Relaxed structures from a DFT study of interstitial B at the coincidence interface of IrAl(110) with O-terminated α-quartz SiO2(0001)

They can include metastable forms and reference structures, such as a clean host or a free molecule. Learned potentials proposed many of the starting structures, and made any amorphous part.

A periodic cell (Al63BIr63O72Si30), relaxed in r2SCAN with the first 38 atoms held:
229
Lattice="0 8.4671 0 -14.9678 0 0 -0.5509 -0.9643 24.3807" pbc="T T T"
Al -13.237 5.798 0.03
Ir -11.654 3.869 0.143
Al -4.306 5.952 0.079
Ir -8.662 8.091 0.149
Ir -5.742 3.913 0.219
Ir -14.893 3.962 0.206
Ir -8.649 4.043 0.19
Ir -2.746 4.045 0.237
Ir -14.695 8.234 0.212
Ir -11.917 8.236 0.198
Ir -2.844 8.154 0.217
Ir -5.69 8.269 0.213
Si -12.215 1.579 21.498
Si -9.733 5.807 21.552
Si -14.733 5.739 21.717
Si -7.29 1.727 21.75
Si -2.18 1.705 21.793
Si -4.706 5.992 21.775
O -13.592 0.952 21.983
O -0.994 4.904 22.312
O -10.976 5.304 22.412
O -5.91 1.82 22.624
O -8.476 5.984 22.592
O -3.346 6.146 22.655
O -8.473 1.477 22.832
O -11.264 1.665 22.831
O -3.3 1.253 22.92
O -0.937 1.65 22.893
O -5.817 5.534 22.92
O -13.713 5.913 22.992
Al -14.182 0.908 23.604
Al -2.096 5.154 23.636
Al -4.886 0.878 23.799
Al -7.585 5.045 23.811
Al -10.874 5.057 24.145
Al -10.785 0.637 24.218
Al -1.925 0.715 24.338
Al -7.863 0.76 24.372
Ir -8.775 1.666 2.146
Al -13.24 3.766 2.09
Al -10.238 3.793 2.132
Ir -11.762 5.904 2.15
Al -10.267 8.017 2.071
Al -1.269 8.021 2.144
Ir -14.768 1.716 2.198
Ir -11.743 1.674 2.176
Ir -5.775 1.69 2.21
Ir -2.782 1.68 2.191
Al -7.258 3.803 2.172
Al -4.265 3.78 2.196
Al -1.298 3.814 2.228
Ir -14.745 5.908 2.184
Ir -8.778 5.917 2.174
Ir -5.778 5.915 2.193
Ir -2.766 5.936 2.239
Al -13.277 8.044 2.209
Al -7.258 8.01 2.161
Al -4.273 8.043 2.221
Al -13.251 1.696 4.242
Al -10.281 1.684 4.224
Al -7.271 1.683 4.242
Al -13.268 5.917 4.232
Al -10.258 5.919 4.225
Al -7.286 5.92 4.238
Al -4.268 1.687 4.27
Al -1.285 1.692 4.255
Ir -14.748 3.798 4.308
Ir -11.763 3.807 4.264
Ir -8.767 3.782 4.27
Ir -5.773 3.8 4.303
Ir -2.781 3.803 4.324
Al -4.275 5.923 4.263
Al -1.267 5.928 4.279
Ir -14.758 8.047 4.297
Ir -11.76 8.019 4.267
Ir -8.778 8.04 4.265
Ir -5.78 8.028 4.293
Ir -2.766 8.035 4.317
Ir -11.76 1.682 6.344
Ir -8.778 1.684 6.345
Ir -11.766 5.915 6.342
Ir -8.765 5.906 6.334
Ir -14.75 1.684 6.384
Ir -5.774 1.667 6.36
Ir -2.772 1.67 6.386
Al -13.265 3.806 6.413
Al -10.271 3.798 6.389
Al -7.252 3.795 6.405
Al -4.275 3.798 6.432
Al -1.281 3.804 6.443
Ir -14.75 5.928 6.379
Ir -5.785 5.916 6.36
Ir -2.773 5.924 6.384
Al -13.257 8.037 6.423
Al -10.28 8.035 6.37
Al -7.283 8.031 6.396
Al -4.282 8.03 6.403
Al -1.254 8.041 6.447
Ir -11.741 3.806 8.434
Ir -8.763 3.806 8.431
Al -10.246 5.928 8.428
Ir -8.791 8.044 8.409
Ir -5.804 8.02 8.446
Ir -2.776 8.041 8.449
Al -13.228 1.716 8.493
Al -10.294 1.685 8.51
Al -7.274 1.699 8.462
Al -4.278 1.687 8.509
Ir -14.769 3.83 8.48
Ir -5.757 3.793 8.467
Ir -2.79 3.815 8.501
Al -13.281 5.911 8.521
Al -7.281 5.901 8.514
Al -4.305 5.918 8.479
Ir -14.698 8.049 8.514
Ir -11.748 8.038 8.451
Al -1.263 1.7 8.554
Al -1.271 5.938 8.556
Ir -11.719 5.841 10.44
Ir -5.782 1.624 10.496
Ir -8.794 1.692 10.493
Ir -14.658 1.8 10.523
Ir -5.827 5.833 10.548
Ir -8.791 5.955 10.524
Al -7.374 -0.397 10.575
Ir -2.844 1.5 10.605
Ir -11.736 1.762 10.587
Al -10.211 3.841 10.629
Ir -14.741 5.871 10.595
Ir -2.884 6.078 10.553
B -2.672 8.02 10.644
Ir -13.149 -0.396 10.884
Ir -1.387 3.791 10.915
Ir -4.148 3.786 11.002
Al -7.213 3.608 11.192
Al -13.219 3.78 11.22
Al -10.393 7.912 11.169
Al -4.776 7.873 11.423
Al -0.57 -0.305 11.565
Al -7.293 5.896 12.539
Al -10.01 1.687 12.589
Al -4.605 1.83 12.639
Al -12.848 6.132 12.593
Al -2.121 5.175 12.822
Al -1.019 2.324 12.928
O -10.333 -0.033 13.03
O -7.535 4.165 13.028
O -13.073 4.338 13.023
O -4.879 0.013 13.159
O -1.013 0.375 13.213
O -9.508 2.601 13.944
O -2.217 3.683 13.866
O -2.004 6.533 13.92
O -6.894 6.876 13.871
O -12.135 6.745 14.032
O -14.689 2.536 14.053
O -4.502 2.447 14.23
Si -11.12 -0.553 14.401
Si -5.868 -0.494 14.402
Si -13.689 3.704 14.435
Si -8.436 3.712 14.354
Si -1.368 7.876 14.524
O -6.702 0.769 14.944
Si -3.492 3.478 14.892
O -9.185 5.04 14.884
O -11.896 0.727 14.996
O -14.472 4.957 15.086
O -4.238 4.881 15.179
O -2.293 0.417 15.396
O -12.54 3.197 15.464
O -7.406 3.221 15.498
O -15.081 7.457 15.482
O -9.982 7.455 15.459
O -4.942 7.389 15.585
Si -6.928 1.82 16.147
Si -9.471 6.066 16.105
Si -12.05 1.82 16.173
O -2.821 2.91 16.24
Si -14.566 6.097 16.217
Si -4.492 6.021 16.3
Si -2.237 1.457 16.636
O -10.622 2.032 16.895
O -13.128 6.338 16.896
O -8.108 6.306 16.937
O -5.563 2.034 16.986
O -8.081 1.267 17.127
O -0.739 1.67 17.147
O -10.613 5.484 17.087
O -3.119 6.298 17.082
O -13.115 1.299 17.281
O -5.612 5.553 17.362
O -0.63 5.584 17.363
O -3.224 0.926 17.791
Si -9.49 1.442 17.886
Si -11.993 5.744 17.887
Si -7.073 5.717 18.024
Si -14.467 1.445 18.146
Si -2.024 5.793 18.144
Si -4.678 1.485 18.22
O -9.889 -0.007 18.473
O -12.443 4.332 18.525
O -7.537 4.264 18.547
O -5.429 0.231 18.867
O -2.524 4.439 18.88
O -14.777 0.11 19.01
O -9.329 2.458 19.131
O -11.804 6.809 19.081
O -14.367 2.695 19.163
O -4.486 2.679 19.29
O -7.02 6.696 19.319
O -1.867 6.931 19.268
Si -10.806 -0.551 19.692
Si -8.446 3.653 19.735
Si -13.31 3.765 19.766
Si -6.238 -0.546 20.004
Si -0.904 -0.499 20.03
Si -3.52 3.776 19.959
O -11.604 0.69 20.304
O -9.398 4.782 20.347
O -14.107 4.989 20.441
O -1.884 0.64 20.644
O -4.489 4.878 20.64
O -7.245 0.467 20.736
O -12.382 3.066 20.877
O -7.486 3.093 20.918
O -9.933 7.258 20.868
O -2.627 3.075 21.117
O -5.172 7.374 21.106
O -15.152 7.221 21.249

A periodic cell (Al63BIr63O72Si30), relaxed in r2SCAN with the first 38 atoms held:
229
Lattice="0 8.4671 0 -14.9678 0 0 -0.5509 -0.9643 24.3807" pbc="T T T"
Al -13.237 5.798 0.03
Ir -11.654 3.869 0.143
Al -4.306 5.952 0.079
Ir -8.662 8.091 0.149
Ir -5.742 3.913 0.219
Ir -14.893 3.962 0.206
Ir -8.649 4.043 0.19
Ir -2.746 4.045 0.237
Ir -14.695 8.234 0.212
Ir -11.917 8.236 0.198
Ir -2.844 8.154 0.217
Ir -5.69 8.269 0.213
Si -12.215 1.579 21.498
Si -9.733 5.807 21.552
Si -14.733 5.739 21.717
Si -7.29 1.727 21.75
Si -2.18 1.705 21.793
Si -4.706 5.992 21.775
O -13.592 0.952 21.983
O -0.994 4.904 22.312
O -10.976 5.304 22.412
O -5.91 1.82 22.624
O -8.476 5.984 22.592
O -3.346 6.146 22.655
O -8.473 1.477 22.832
O -11.264 1.665 22.831
O -3.3 1.253 22.92
O -0.937 1.65 22.893
O -5.817 5.534 22.92
O -13.713 5.913 22.992
Al -14.182 0.908 23.604
Al -2.096 5.154 23.636
Al -4.886 0.878 23.799
Al -7.585 5.045 23.811
Al -10.874 5.057 24.145
Al -10.785 0.637 24.218
Al -1.925 0.715 24.338
Al -7.863 0.76 24.372
Ir -8.779 1.663 2.149
Al -13.238 3.764 2.09
Al -10.241 3.791 2.135
Al -10.268 8.014 2.075
Al -1.268 8.019 2.146
Ir -14.768 1.713 2.198
Ir -11.745 1.671 2.182
Ir -5.78 1.688 2.209
Ir -2.784 1.678 2.186
Al -7.265 3.802 2.172
Al -4.269 3.78 2.192
Al -1.298 3.814 2.225
Ir -14.745 5.905 2.188
Ir -11.763 5.901 2.157
Ir -8.782 5.916 2.181
Ir -5.784 5.913 2.194
Ir -2.769 5.937 2.235
Al -13.277 8.039 2.214
Al -7.263 8.008 2.167
Al -4.278 8.041 2.221
Al -13.256 1.688 4.247
Al -10.284 1.679 4.229
Al -7.274 1.678 4.243
Al -1.288 1.688 4.249
Al -13.269 5.915 4.241
Al -10.261 5.915 4.238
Al -7.292 5.92 4.248
Al -4.279 1.684 4.263
Ir -14.748 3.795 4.307
Ir -11.768 3.803 4.276
Ir -8.773 3.779 4.277
Ir -5.781 3.8 4.298
Ir -2.787 3.802 4.306
Al -4.28 5.924 4.258
Al -1.272 5.927 4.276
Ir -14.763 8.04 4.305
Ir -11.763 8.012 4.281
Ir -8.784 8.036 4.275
Ir -5.783 8.025 4.3
Ir -2.772 8.034 4.314
Ir -8.779 1.677 6.347
Ir -14.762 1.675 6.38
Ir -11.767 1.675 6.351
Ir -5.776 1.665 6.364
Ir -2.785 1.682 6.361
Al -13.274 3.797 6.428
Al -10.273 3.795 6.4
Al -7.257 3.797 6.407
Al -4.298 3.798 6.409
Al -1.275 3.798 6.421
Ir -14.759 5.922 6.389
Ir -11.775 5.907 6.37
Ir -8.772 5.905 6.35
Ir -5.782 5.919 6.367
Ir -2.781 5.911 6.371
Al -13.264 8.032 6.432
Al -10.29 8.026 6.397
Al -7.282 8.026 6.407
Al -4.264 8.03 6.426
Al -1.292 8.037 6.459
Ir -8.759 3.805 8.437
Ir -2.807 3.813 8.427
Ir -8.786 8.034 8.428
Al -13.252 1.709 8.491
Al -10.275 1.669 8.482
Al -7.274 1.699 8.462
Al -4.259 1.676 8.517
Al -1.331 1.676 8.522
Ir -14.795 3.793 8.49
Ir -11.743 3.781 8.456
Ir -5.75 3.797 8.467
Al -13.308 5.898 8.527
Al -10.259 5.926 8.46
Al -7.258 5.898 8.522
Al -4.282 5.932 8.503
Al -1.3 5.942 8.54
Ir -5.798 8.026 8.465
Ir -2.796 8.042 8.485
Ir -14.734 8.059 8.511
Ir -11.776 8.052 8.497
Ir -8.808 1.678 10.491
Ir -5.769 1.656 10.481
Ir -11.764 5.814 10.46
Ir -8.754 5.949 10.522
Al -7.321 -0.387 10.614
Ir -2.834 1.48 10.638
Ir -14.723 1.777 10.551
Ir -11.775 1.801 10.614
Al -10.209 3.851 10.639
Ir -14.825 5.863 10.573
Ir -5.778 5.869 10.556
Ir -2.823 6.127 10.581
Ir -4.116 3.813 10.916
Ir -1.473 3.797 10.888
Ir -13.271 7.949 10.986
Al -10.391 7.88 11.134
Al -7.233 3.623 11.156
Al -13.319 3.819 11.208
Al -4.514 7.915 11.328
Al -1.051 -0.386 11.361
B -13.261 1.185 11.882
Al -7.276 5.889 12.538
Al -9.964 1.646 12.598
Al -4.574 1.812 12.608
Al -12.809 6.088 12.657
Al -2.154 5.179 12.823
Al -1.078 2.243 12.883
O -10.337 -0.069 13.008
O -7.52 4.156 13.014
O -13.176 4.321 13.029
O -4.843 0.007 13.105
O -1.118 0.308 13.129
O -2.236 3.671 13.836
O -9.489 2.584 13.943
O -6.857 6.865 13.861
O -14.757 2.478 14.04
O -2.047 6.492 13.964
O -12.049 6.65 14.086
O -4.517 2.456 14.19
Si -8.414 3.699 14.343
Si -5.822 -0.496 14.357
Si -13.761 3.649 14.442
Si -11.08 7.872 14.403
Si -1.377 7.851 14.488
O -6.668 0.758 14.912
Si -3.501 3.469 14.873
O -9.162 5.025 14.882
O -11.89 0.669 14.992
O -14.521 4.888 15.135
O -4.246 4.867 15.177
O -2.256 0.409 15.389
O -12.579 3.129 15.425
O -15.057 7.428 15.41
O -9.917 7.46 15.449
O -7.379 3.207 15.482
O -4.901 7.393 15.55
Si -6.908 1.799 16.121
Si -9.446 6.057 16.099
Si -12.055 1.777 16.158
O -2.823 2.895 16.213
Si -14.571 6.089 16.207
Si -4.478 6.026 16.282
Si -2.22 1.454 16.622
O -10.625 2.015 16.869
O -13.124 6.328 16.869
O -8.094 6.294 16.943
O -5.551 2.011 16.973
O -8.077 1.254 17.092
O -0.725 1.687 17.137
O -10.61 5.491 17.068
O -3.107 6.297 17.069
O -13.11 1.264 17.278
O -5.595 5.577 17.357
O -0.62 5.63 17.385
O -3.205 0.925 17.782
Si -9.48 1.441 17.86
Si -11.99 5.749 17.869
Si -7.052 5.721 18.028
Si -14.462 1.438 18.142
Si -2.027 5.804 18.148
Si -4.662 1.481 18.211
O -9.878 0.001 18.471
O -12.437 4.341 18.522
O -7.507 4.267 18.556
O -5.408 0.23 18.871
O -2.52 4.442 18.875
O -14.794 0.105 19
O -9.316 2.473 19.093
O -11.802 6.823 19.056
O -14.347 2.688 19.156
O -4.478 2.682 19.275
O -7.009 6.701 19.32
O -1.893 6.933 19.285
Si -10.802 -0.547 19.683
Si -8.438 3.657 19.727
Si -13.3 3.767 19.763
Si -6.227 -0.541 20.005
Si -0.913 -0.501 20.029
Si -3.517 3.778 19.953
O -11.602 0.691 20.304
O -9.394 4.781 20.345
O -14.105 4.984 20.444
O -1.885 0.641 20.645
O -4.486 4.879 20.638
O -7.24 0.471 20.732
O -12.375 3.067 20.875
O -7.491 3.09 20.917
O -9.937 7.254 20.86
O -2.628 3.075 21.114
O -5.168 7.378 21.113
O -15.15 7.219 21.243

A periodic cell (Al63BIr63O72Si30), relaxed in r2SCAN with the first 38 atoms held:
229
Lattice="0 8.4671 0 -14.9678 0 0 -0.5509 -0.9643 24.3807" pbc="T T T"
Al -13.237 5.798 0.03
Ir -11.654 3.869 0.143
Al -4.306 5.952 0.079
Ir -8.662 8.091 0.149
Ir -5.742 3.913 0.219
Ir -14.893 3.962 0.206
Ir -8.649 4.043 0.19
Ir -2.746 4.045 0.237
Ir -14.695 8.234 0.212
Ir -11.917 8.236 0.198
Ir -2.844 8.154 0.217
Ir -5.69 8.269 0.213
Si -12.215 1.579 21.498
Si -9.733 5.807 21.552
Si -14.733 5.739 21.717
Si -7.29 1.727 21.75
Si -2.18 1.705 21.793
Si -4.706 5.992 21.775
O -13.592 0.952 21.983
O -0.994 4.904 22.312
O -10.976 5.304 22.412
O -5.91 1.82 22.624
O -8.476 5.984 22.592
O -3.346 6.146 22.655
O -8.473 1.477 22.832
O -11.264 1.665 22.831
O -3.3 1.253 22.92
O -0.937 1.65 22.893
O -5.817 5.534 22.92
O -13.713 5.913 22.992
Al -14.182 0.908 23.604
Al -2.096 5.154 23.636
Al -4.886 0.878 23.799
Al -7.585 5.045 23.811
Al -10.874 5.057 24.145
Al -10.785 0.637 24.218
Al -1.925 0.715 24.338
Al -7.863 0.76 24.372
Ir -8.777 1.67 2.146
Al -13.242 3.77 2.087
Al -10.242 3.797 2.126
Ir -11.764 5.909 2.147
Al -10.267 8.022 2.073
Al -1.27 8.027 2.147
Ir -14.772 1.719 2.195
Ir -11.747 1.677 2.175
Ir -5.777 1.696 2.211
Ir -2.786 1.685 2.189
Al -7.259 3.809 2.17
Al -4.268 3.788 2.193
Al -1.3 3.82 2.223
Ir -14.748 5.912 2.181
Ir -8.779 5.924 2.173
Ir -5.78 5.921 2.194
Ir -2.769 5.944 2.236
Al -13.281 8.048 2.211
Al -7.259 8.017 2.167
Al -4.277 8.05 2.224
Al -13.261 1.698 4.24
Al -10.286 1.686 4.222
Al -7.271 1.686 4.246
Al -13.274 5.925 4.229
Al -10.263 5.929 4.22
Al -7.285 5.936 4.244
Al -4.276 1.693 4.275
Al -1.29 1.697 4.253
Ir -14.754 3.804 4.301
Ir -11.769 3.812 4.258
Ir -8.778 3.791 4.256
Ir -5.776 3.812 4.301
Ir -2.783 3.813 4.308
Al -4.28 5.939 4.264
Al -1.272 5.938 4.274
Ir -11.765 8.025 4.268
Ir -8.781 8.047 4.269
Ir -5.779 8.04 4.303
Ir -2.772 8.045 4.321
Ir -14.766 8.052 4.299
Ir -11.772 1.686 6.337
Ir -8.788 1.688 6.342
Al -7.309 3.809 6.346
Ir -11.772 5.922 6.338
Ir -8.778 5.922 6.333
Ir -14.765 1.684 6.384
Ir -5.775 1.686 6.373
Ir -2.777 1.693 6.382
Al -13.276 3.808 6.396
Al -10.282 3.805 6.377
Al -4.247 3.814 6.405
Al -1.28 3.81 6.439
Ir -14.759 5.936 6.372
Ir -5.781 5.942 6.372
Ir -2.777 5.93 6.379
Al -13.268 8.043 6.427
Al -10.291 8.043 6.382
Al -7.275 8.049 6.411
Al -4.262 8.05 6.442
Al -1.285 8.051 6.465
Ir -11.757 3.811 8.413
Ir -8.777 3.808 8.415
Ir -5.792 3.83 8.354
Al -10.256 5.938 8.438
Ir -8.791 8.052 8.423
Al -13.245 1.721 8.482
Al -10.32 1.69 8.488
Al -7.289 1.71 8.481
Ir -14.76 3.827 8.469
Ir -2.771 3.832 8.467
Al -13.283 5.915 8.491
Al -7.304 5.936 8.5
Al -4.239 5.954 8.524
Al -1.28 5.952 8.545
Ir -11.769 8.044 8.471
Ir -14.723 8.051 8.525
Ir -5.788 8.068 8.506
Ir -2.772 8.056 8.5
Al -4.229 1.699 8.551
Al -1.302 1.701 8.567
B -5.488 3.874 10.388
Ir -11.751 5.841 10.435
Ir -8.86 1.644 10.491
Ir -14.694 1.714 10.504
Ir -5.753 1.781 10.538
Ir -8.78 5.931 10.529
Ir -5.8 5.918 10.521
Al -7.34 -0.365 10.613
Ir -11.765 1.736 10.573
Al -10.298 3.837 10.598
Ir -14.73 5.889 10.556
Ir -2.731 6.127 10.605
Ir -2.796 1.461 10.693
Ir -13.276 -0.419 10.899
Ir -1.248 3.792 10.921
Al -13.258 3.75 11.199
Al -10.456 7.891 11.173
Al -7.611 3.607 11.255
Al -4.43 7.892 11.341
Al -1.034 -0.38 11.369
Ir -3.826 3.775 11.363
Al -7.271 5.892 12.535
Al -10.072 1.672 12.594
Al -12.819 6.08 12.599
Al -4.534 1.711 12.723
Al -1.069 2.246 12.927
Al -2.1 5.155 12.885
O -10.369 -0.055 13.032
O -7.573 4.161 13.045
O -13.111 4.301 13.011
O -4.829 -0.07 13.131
O -1.063 0.301 13.143
O -9.537 2.588 13.938
O -2.183 3.627 13.904
O -6.869 6.825 13.893
O -14.695 2.463 14.015
O -2.006 6.487 13.999
O -12.128 6.696 14.044
O -4.458 2.349 14.311
Si -5.823 -0.547 14.384
Si -13.718 3.645 14.42
Si -8.461 3.684 14.376
Si -11.127 7.878 14.413
Si -1.335 7.853 14.507
O -6.655 0.724 14.924
Si -3.466 3.428 14.927
O -9.195 5.004 14.928
O -11.911 0.68 15.016
O -14.496 4.892 15.094
O -4.23 4.824 15.198
O -2.225 0.416 15.394
O -12.555 3.152 15.443
O -15.024 7.432 15.437
O -7.404 3.168 15.48
O -9.974 7.433 15.458
O -4.897 7.351 15.572
Si -6.907 1.772 16.127
Si -9.456 6.057 16.128
Si -12.043 1.795 16.174
Si -14.544 6.07 16.194
O -2.782 2.898 16.285
Si -4.465 5.986 16.3
Si -2.202 1.435 16.65
O -10.601 2.021 16.866
O -13.097 6.3 16.861
O -8.081 6.312 16.935
O -5.556 2.008 16.983
O -8.069 1.222 17.103
O -10.582 5.487 17.132
O -3.095 6.268 17.081
O -0.708 1.645 17.171
O -13.083 1.291 17.313
O -5.592 5.548 17.371
O -0.598 5.6 17.367
O -3.212 0.89 17.782
Si -9.474 1.429 17.865
Si -11.984 5.74 17.892
Si -7.052 5.72 18.027
Si -1.994 5.792 18.147
Si -14.439 1.434 18.171
Si -4.656 1.477 18.212
O -9.892 -0.01 18.466
O -12.432 4.33 18.537
O -7.527 4.27 18.548
O -5.411 0.239 18.885
O -2.483 4.445 18.901
O -14.744 0.103 19.04
O -9.308 2.456 19.102
O -11.825 6.824 19.075
O -14.354 2.692 19.179
O -4.453 2.688 19.262
O -7.005 6.699 19.321
O -1.852 6.942 19.261
Si -10.812 -0.549 19.685
Si -8.442 3.652 19.728
Si -13.302 3.769 19.776
Si -6.231 -0.541 20.01
Si -0.894 -0.495 20.037
Si -3.504 3.783 19.956
O -11.6 0.697 20.302
O -9.398 4.773 20.35
O -14.104 4.996 20.44
O -1.879 0.647 20.638
O -4.482 4.882 20.634
O -7.247 0.465 20.739
O -12.378 3.072 20.891
O -7.485 3.089 20.913
O -9.939 7.253 20.858
O -2.633 3.077 21.127
O -5.17 7.379 21.117
O -15.161 7.222 21.265

A periodic cell (Al63BIr63O72Si30), relaxed in r2SCAN with the first 38 atoms held:
229
Lattice="0 8.4671 0 -14.9678 0 0 -0.5509 -0.9643 24.3807" pbc="T T T"
Al -13.237 5.798 0.03
Ir -11.654 3.869 0.143
Al -4.306 5.952 0.079
Ir -8.662 8.091 0.149
Ir -5.742 3.913 0.219
Ir -14.893 3.962 0.206
Ir -8.649 4.043 0.19
Ir -2.746 4.045 0.237
Ir -14.695 8.234 0.212
Ir -11.917 8.236 0.198
Ir -2.844 8.154 0.217
Ir -5.69 8.269 0.213
Si -12.215 1.579 21.498
Si -9.733 5.807 21.552
Si -14.733 5.739 21.717
Si -7.29 1.727 21.75
Si -2.18 1.705 21.793
Si -4.706 5.992 21.775
O -13.592 0.952 21.983
O -0.994 4.904 22.312
O -10.976 5.304 22.412
O -5.91 1.82 22.624
O -8.476 5.984 22.592
O -3.346 6.146 22.655
O -8.473 1.477 22.832
O -11.264 1.665 22.831
O -3.3 1.253 22.92
O -0.937 1.65 22.893
O -5.817 5.534 22.92
O -13.713 5.913 22.992
Al -14.182 0.908 23.604
Al -2.096 5.154 23.636
Al -4.886 0.878 23.799
Al -7.585 5.045 23.811
Al -10.874 5.057 24.145
Al -10.785 0.637 24.218
Al -1.925 0.715 24.338
Al -7.863 0.76 24.372
Ir -8.776 1.665 2.15
Al -13.24 3.765 2.088
Al -10.24 3.792 2.133
Al -10.267 8.017 2.073
Al -1.27 8.021 2.146
Ir -14.771 1.715 2.198
Ir -11.745 1.673 2.178
Ir -5.779 1.688 2.216
Ir -2.786 1.678 2.191
Al -7.262 3.802 2.174
Al -4.269 3.779 2.195
Al -1.301 3.814 2.226
Ir -14.748 5.908 2.184
Ir -11.764 5.904 2.15
Ir -8.78 5.918 2.178
Ir -5.782 5.915 2.198
Ir -2.771 5.939 2.238
Al -13.28 8.043 2.211
Al -7.26 8.011 2.167
Al -4.278 8.044 2.224
Al -13.258 1.692 4.243
Al -10.285 1.683 4.228
Al -13.271 5.918 4.232
Al -10.266 5.919 4.224
Al -7.29 5.921 4.245
Al -7.276 1.681 4.251
Al -4.277 1.687 4.275
Al -1.289 1.69 4.253
Ir -14.75 3.797 4.303
Ir -11.768 3.806 4.266
Ir -8.772 3.783 4.274
Ir -5.779 3.799 4.31
Ir -2.788 3.802 4.315
Al -4.281 5.924 4.263
Al -1.272 5.928 4.273
Ir -14.766 8.045 4.302
Ir -11.765 8.019 4.272
Ir -8.783 8.04 4.272
Ir -5.782 8.028 4.309
Ir -2.774 8.037 4.324
Ir -11.772 1.679 6.347
Ir -11.775 5.915 6.347
Ir -8.779 5.908 6.333
Ir -14.762 1.675 6.386
Ir -8.784 1.685 6.351
Ir -5.774 1.668 6.386
Ir -2.781 1.689 6.384
Al -13.274 3.802 6.412
Al -10.281 3.797 6.391
Al -7.263 3.796 6.411
Al -4.291 3.801 6.434
Al -1.273 3.799 6.424
Ir -14.759 5.928 6.375
Ir -5.785 5.92 6.371
Ir -2.78 5.909 6.374
Al -13.267 8.035 6.431
Al -10.292 8.036 6.383
Al -7.288 8.034 6.41
Al -4.267 8.032 6.435
Al -1.287 8.039 6.46
Ir -11.757 3.806 8.434
Ir -8.776 3.806 8.438
Al -10.261 5.93 8.441
Ir -8.802 8.045 8.42
Al -13.247 1.715 8.493
Al -10.318 1.684 8.501
Al -7.286 1.705 8.473
Al -4.255 1.677 8.524
Ir -14.781 3.823 8.479
Ir -5.765 3.834 8.491
Ir -2.78 3.817 8.483
Al -13.303 5.905 8.52
Al -7.313 5.907 8.48
Al -4.268 5.936 8.496
Al -1.282 5.939 8.534
Ir -14.729 8.04 8.524
Ir -11.773 8.035 8.477
Ir -5.809 8.016 8.483
Ir -2.789 8.032 8.481
Al -1.297 1.677 8.552
Ir -11.756 5.837 10.443
Ir -14.711 1.735 10.512
Ir -8.837 1.681 10.487
Ir -5.778 1.665 10.489
Ir -8.768 5.952 10.526
Al -7.366 -0.363 10.61
Ir -2.839 1.437 10.649
Ir -11.761 1.742 10.582
Al -10.25 3.848 10.634
Ir -14.801 5.887 10.602
Ir -5.793 5.92 10.573
Ir -2.83 6.202 10.63
Ir -13.246 -0.41 10.876
Ir -4.129 3.748 10.902
Ir -1.372 3.751 10.891
Al -7.325 3.625 11.128
Al -13.26 3.753 11.197
Al -10.437 7.897 11.161
Al -4.547 7.988 11.32
Al -0.961 -0.354 11.381
B -4.292 5.437 11.883
Al -10.024 1.669 12.591
Al -4.571 1.809 12.634
Al -7.375 5.899 12.56
Al -12.872 6.093 12.589
Al -1.98 5.171 12.836
Al -1.042 2.241 12.893
O -10.369 -0.049 13.022
O -7.518 4.146 13.004
O -13.115 4.302 13.007
O -4.872 0.017 13.106
O -1.045 0.32 13.142
O -2.192 3.667 13.834
O -9.496 2.582 13.938
O -6.894 6.88 13.859
O -14.715 2.488 14.027
O -1.926 6.488 13.974
O -12.159 6.718 14.022
O -4.485 2.461 14.207
Si -8.417 3.69 14.334
Si -5.846 -0.495 14.358
Si -13.722 3.659 14.422
Si -11.143 7.886 14.396
Si -1.307 7.866 14.504
O -6.673 0.767 14.919
Si -3.461 3.481 14.868
O -9.158 5.03 14.855
O -11.912 0.694 15.005
O -14.49 4.92 15.083
O -4.211 4.877 15.168
O -2.226 0.411 15.382
O -12.563 3.161 15.446
O -9.995 7.424 15.44
O -7.387 3.211 15.482
O -4.908 7.387 15.533
O -15.002 7.465 15.451
Si -6.909 1.808 16.128
Si -9.462 6.044 16.085
Si -12.051 1.8 16.171
O -2.792 2.904 16.212
Si -14.544 6.088 16.194
Si -4.474 6.028 16.275
Si -2.205 1.456 16.618
O -10.613 2.024 16.871
O -13.101 6.3 16.87
O -8.105 6.302 16.92
O -5.55 2.025 16.974
O -8.071 1.257 17.101
O -0.716 1.681 17.15
O -10.594 5.448 17.073
O -3.114 6.307 17.077
O -13.096 1.291 17.302
O -5.607 5.572 17.33
O -0.619 5.615 17.348
O -3.206 0.925 17.764
Si -9.477 1.446 17.866
Si -11.971 5.726 17.875
Si -7.061 5.728 18.007
Si -2.013 5.806 18.134
Si -14.454 1.446 18.157
Si -4.655 1.489 18.205
O -9.876 0.005 18.473
O -12.425 4.325 18.534
O -7.514 4.278 18.549
O -5.4 0.242 18.874
O -2.504 4.45 18.875
O -14.771 0.113 19.018
O -9.312 2.474 19.101
O -11.783 6.811 19.051
O -14.357 2.697 19.172
O -4.462 2.691 19.265
O -7.008 6.716 19.294
O -1.863 6.938 19.263
Si -10.799 -0.548 19.683
Si -8.434 3.662 19.727
Si -13.3 3.768 19.772
Si -6.227 -0.536 19.997
Si -0.902 -0.496 20.031
Si -3.504 3.785 19.951
O -11.606 0.688 20.302
O -9.392 4.784 20.345
O -14.099 4.994 20.442
O -1.885 0.64 20.644
O -4.478 4.881 20.637
O -7.239 0.472 20.73
O -12.376 3.069 20.885
O -7.486 3.092 20.915
O -9.936 7.257 20.864
O -2.623 3.076 21.113
O -5.174 7.373 21.106
O -15.155 7.22 21.251
